First-principles data

transition-state theory on optB88-vdW//r2SCAN+rVV10 (no better than guessing on published processes) gives the initial uptake of bis(cyclopentadienyl)ruthenium with no inhibitor on bare Ru(0001) versus 4H-SiC(0001), with one OH on each top Si atom (precursor partial pressure 10 Pa) (remark: r2SCAN+rVV10 missed its lab check on sticking probabilities; first steps on ideal surfaces, not a film's selectivity; this approach missed its lab check on selectivity; uptake on Ru(0001) may be too high; uptake on hydroxylated SiC may be too low) an orders of magnitude in uptake-rate ratio, Ru(0001) over hydroxylated SiC, at 150 °C of 29.5, an orders of magnitude in uptake-rate ratio, Ru(0001) over hydroxylated SiC, at 250 °C of 24.6 and an orders of magnitude in uptake-rate ratio, Ru(0001) over hydroxylated SiC, at 350 °C of 21.3.